DFT results

Calculations on y-yttrium pyrosilicate (biaxial ε$_{∥}$ = -1%, (001) plane) with r²SCAN yield a longest distance from O to its first shell of neighbours of 1.680 Å and a strain normal to the (001) plane of 0.708 %.

With r²SCAN, we obtain for BaPtGe2 in R-3m a density of 8.390 g/cm³, a mean distance to the nearest neighbour of 2.769 Å, a lattice constant a of 4.274 Å, a lattice constant c of 17.93 Å and a mean distance from the Pt site to its 6 nearest neighbours of 2.589 Å.

With r²SCAN, we obtain for ordered Hf$_{1.5}$Zr$_{0.5}$C in R$\bar{3}$m a density of states within about 0.4 eV of the Fermi level of 0.528 states/eV per atom.

With HSE, we obtain for Sc4Ag4Te7Se in R3m (on the lattice of Sc4In4Te7Se) a calculated smallest direct gap of 0.984 eV.